First-principles data

[r²SCAN] α-BeO, F-B pair (FO–BBe), in the q = -2 charge state: Bader effective charge of an individual Be atom at a distance of 1.4 Å from the defect center = 1.68 e, Bader effective charge of an individual Be atom at a distance of 1.5 Å from the defect center = 1.72 e, Bader effective charge of an individual Be atom at a distance of 2.2 Å from the defect center = 1.72 e, Bader effective charge of an individual Be atom at a distance of 2.3 Å from the defect center = 1.67 e, Bader effective charge of an individual Be atom at a distance of 2.5 Å from the defect center = 1.72 e, Bader effective charge of an individual O atom at a distance of 2.5 Å from the defect center = -1.72 e